Computed values

DFT-HSE06 run on N vacancy with added O near the interface of SiO2 on Si3N4, 1.1 Å into the a-SiO2 from interface 1 (remark: one site in one model; shallow levels aren't counted) finished: stable charge state at the VBM of amorphous Si3N4 = 1 e, most stable charge state when E_F lies at the CBM of a-Si3N4 = -1 e